- NaAlCr₄Te₈ (F4̄3m, #216): DFT-r2SCAN maximum local magnetic moment 3.20 μB, μ_0M_s 0.35 T, lowest energy among non-FM spin configurations, referenced to FM 2 meV per magnetic atom
- Ca₇Mn₁₆ZnAs₁₆ (Cm, #8): DFT-r2SCAN maximum local magnetic moment 4.09 μB, μ_0M_s 0.00 T, lowest energy among non-FM spin configurations, referenced to FM -320 meV per magnetic atom